Calculated properties

Crystal, Case, Functional, Remark, Result
amorphous InGaZnO4, O atom (of those within 4 Å) whose 1s level changes most at an O vacancy holding one H (charge -1; with two electrons trapped on metals), LAK on r2SCAN geometries, such values missed their lab check; a learned potential made the glass; most sites may ionize in a larger cell; some sites aren't minima in HSE06; some sites include a lasting rearrangement of the glass; most sites are probably less stable than at charge +1, "unsigned ¹⁷O QCC (C_Q), avg. of 66 sites 3.60 MHz; ¹⁷O C_Q magnitude (min of 66 sites) 1.13 MHz; greatest magnitude of C_Q = e²qQ/h for ¹⁷O among 66 sites 5.92 MHz; 1σ scatter of absolute ¹⁷O C_Q values over 66 sites 1.14 MHz; ¹⁷O C_Q magnitude (mean of the 6 sites with 2 Ga and 1 Zn neighbors) 4.23 MHz; ¹⁷O C_Q magnitude (mean of the 5 sites with 1 Ga and 2 Zn neighbors) 3.73 MHz"
amorphous In-Ga-Zn oxide (In:Ga:Zn = 3:2:1), hydroxyl's O at interstitial H (charge -1; with two electrons trapped on metals), r2SCAN, such values missed their lab check; a learned potential made the glass; most sites may ionize in a larger cell; some sites aren't minima in HSE06; some sites include a lasting rearrangement of the glass; most sites are probably less stable than at charge +1, "mean absolute value of C_Q(O-17) over the 3 sites bonded to 3 In 5.39 MHz; ¹⁷O C_Q magnitude (mean of the 6 sites with 1 In and 1 Ga neighbors) 6.13 MHz; ⟨abs(C_Q)⟩ of ¹⁷O over 3 sites bonded to 1 In, 1 Ga and 1 Zn 5.50 MHz"
amorphous Ga-Zn oxide (Ga:Zn = 5:1), O atom (of those within 4 Å) whose 1s level changes most at an O vacancy (charge 0), LAK on r2SCAN geometries, such values missed their lab check; a learned potential made the glass; some sites include a lasting rearrangement of the glass, "unsigned ¹⁷O QCC (C_Q), avg. of 32 sites 4.26 MHz; ¹⁷O C_Q magnitude (min of 32 sites) 1.39 MHz; greatest magnitude of C_Q = e²qQ/h for ¹⁷O among 32 sites 5.69 MHz; 1σ scatter of absolute ¹⁷O C_Q values over 32 sites 1.22 MHz; mean absolute value of C_Q(O-17) over the 3 sites bonded to 2 Ga 4.87 MHz; ¹⁷O C_Q magnitude (mean of the 14 sites with 2 Ga and 1 Zn neighbors) 4.68 MHz"
amorphous phase of In-Ga-Zn-O with 1:3:6 cation stoichiometry, hydroxyl's O at interstitial H (charge -1; with two electrons trapped on metals), r2SCAN, such values missed their lab check; a learned potential made the glass; some sites may ionize in a larger cell; some sites include a lasting rearrangement of the glass; most sites are probably less stable than at charge +1, ¹⁷O C_Q magnitude (mean of the 3 sites with 1 In and 2 Zn neighbors) 5.37 MHz; mean absolute value of C_Q(O-17) over the 4 sites bonded to 2 Zn 5.72 MHz; mean absolute value of C_Q(O-17) over the 4 sites bonded to 3 Zn 5.77 MHz
amorphous phase of In-Ga-Zn-O with 10:1:1 cation stoichiometry, hydroxyl's O at interstitial H (charge -1; with two electrons trapped on metals), HSE06 on r2SCAN geometries, such values missed their lab check; a learned potential made the glass; most sites may ionize in a larger cell; some sites aren't minima in HSE06; most sites include a lasting rearrangement of the glass; most sites are probably less stable than at charge +1, ¹⁷O C_Q magnitude (mean of the 8 sites with 2 In and 1 Zn neighbors) 5.46 MHz; mean absolute value of C_Q(O-17) over the 10 sites bonded to 3 In 5.36 MHz
amorphous phase of In-Ga-Zn-O with 1:3:2 cation stoichiometry, O atom (of those within 4 Å) whose 1s level changes most at an O vacancy holding one H (charge -1; with two electrons trapped on metals), LAK on r2SCAN geometries, such values missed their lab check; a learned potential made the glass; some sites may ionize in a larger cell; some sites aren't minima in HSE06; some sites include a lasting rearrangement of the glass; most sites are probably less stable than at charge +1, "¹⁷O C_Q magnitude (mean of the 3 sites with 1 In and 2 Ga neighbors) 4.47 MHz; ⟨abs(C_Q)⟩ of ¹⁷O over 3 sites bonded to 1 In, 1 Ga and 1 Zn 4.19 MHz"
amorphous phase of In-Ga-Zn-O with 1:1:4 cation stoichiometry, O atom (of those within 4 Å) whose 1s level changes most at interstitial H (charge -1), r2SCAN, such values missed their lab check; a learned potential made the glass; some sites include a lasting rearrangement of the glass; most sites probably have a lower form, ¹⁷O C_Q magnitude (mean of the 5 sites with 1 In and 3 Zn neighbors) 2.88 MHz